Calculated properties

Compound; Space group; System; Theory; Remark; Result
MoSi2; I4/mmm; (001) surface, outer planes as cut: Mo/Si/Si/Mo at depths of 0.0/1.3/2.6/3.9 Å, axes: 3.2 × 3.2 × 7.9 Å; rev-vdW-DF2; not checked against measurements; "surface energy (at mid-range chemical potentials) 4.30 J/m²; surface energy (Si-poor limit) 3.89 J/m²; surface energy (Si-rich limit) 4.72 J/m²"
NiSi; Pnma; (100) face, outer planes as cut: Ni/Ni/Si/Si at depths of 0.0/0.1/1.0/1.7 Å, axes: 5.2 × 3.4 × 5.6 Å; RPBE//rev-vdW-DF2; not checked against measurements; surface energy (at mid-range chemical potentials) 2.24 J/m²
ZrSi2; Cmcm; (011) surface, outer planes as cut: Si/Si/Zr/Si2 at depths of 0.0/0.4/0.6/1.1 Å, axes: 3.7 × 14.8 × 3.7 Å; RPBE//rev-vdW-DF2; "not checked against measurements; the surface reconstructs far from this termination"; surface energy (at mid-range chemical potentials) 1.42 J/m²
ScSi; Cmcm; (021) face, outer planes as cut: Sc/Sc/Si/Si at depths of 0.0/0.2/1.3/1.8 Å, axes: 4.0 × 9.9 × 3.7 Å; RPBE//rev-vdW-DF2; not checked against measurements; surface energy (at mid-range chemical potentials) 1.68 J/m²
IrSi; Pnma; (102) face, outer planes as cut: Ir/Ir/Si/Ir at depths of 0.0/0.5/1.1/1.4 Å, axes: 5.6 × 3.3 × 6.3 Å; rev-vdW-DF2; not checked against measurements; "surface energy (at mid-range chemical potentials) 2.55 J/m²; surface energy (Si-poor limit) 2.41 J/m²; surface energy (Si-rich limit) 2.70 J/m²"
Al3Sc; Pm-3m; (111) surface; r2SCAN+rVV10//rev-vdW-DF2; not checked against measurements; surface energy 1.51 J/m²
substrate-free ZrO2 film 8 cation layers thick, cut parallel to the (001) plane of the monoclinic P21/c crystal; -; 2 H2O adsorbed on each surface per 27 Å² cell; r2SCAN+rVV10; this method missed its lab check; "surface energy (mean of both faces, relative to the crystal and free H2O at 0 K) -0.05 J/m²; average adsorption energy E_ads per H2O molecule, referenced to the clean slab (negative if favourable) -1.579 eV"
free-standing (100)-cut membrane of rutile-structured SnO2 (P42/mnm) comprising 6 cationic layers; -; 2×1 cell, with 1 × (O replaced by 2 F) on each face per 30 Å² cell; r2SCAN on r2SCAN+rVV10 geometries; not checked against measurements; "surface energy (mean of both faces, relative to the crystal and free HF and H2O at 0 K) 0.67 J/m²; energy relative to the bulk rutile (P42/mnm) phase and free HF and H2O at 0 K 211.0 meV per cation; oxygen-to-fluorine substitution energy of the bare film per O replaced by 2 F (reactant HF, byproduct H2O, negative if favorable) -1.490 eV; unsigned vacuum potential jump ΔV_vac between opposite faces 0.00 eV"